[r²SCAN+rVV10] CuInZrTe4 (Cmcm): cell volume per atom = 30 Å³ per atom
[r²SCAN+U] Fe9F31 (R3): largest local moment = 4.09 μ_B, magnetization = 0.11 T, energetic preference for ferromagnetism over the lowest-lying alternative ordering = -146 meV per magnetic atom
[r²SCAN] Y8MnFe3Sc3AlO24 (Cc): calculated band gap = 0.6 eV
[r²SCAN] V2CrB5 (Cmcm): largest local moment = 1.18 μ_B, magnetization = 0.00 T, magnitude of the spin polarisation of the Fermi-level density of states = 0.00 %, energetic preference for ferromagnetism over the lowest-lying alternative ordering = -57 meV per magnetic atom
[r²SCAN] Ga8Si (Imma): density = 5.63 g/cm³, energy relative to competing phases = 42 meV per atom, cohesive energy = 3.00 eV atom⁻¹, DOS at E_F = 0.12 per eV per atom
[a second structure type] ScAuGe (F-43m), type: ZrBeSi: E_g (DFT, ZrBeSi-type) = 0.00 eV
[r²SCAN] Sc2IrO5 (P2_1/c): cell volume per atom = 11 Å³ per atom
[HSE] RbNaO (P4/nmm): calculated band gap = 3.7 eV